Simulation summary

Ba2CdIn7 (P-4m2) | rVV10 | calculated bandgap energy: 0.00 eV
Bi3SbS3 (P21/m, No. 11), (100) plane strained biaxially by +2%, remaining dimensions unchanged | revM06 | calculated bandgap energy: 2.30 eV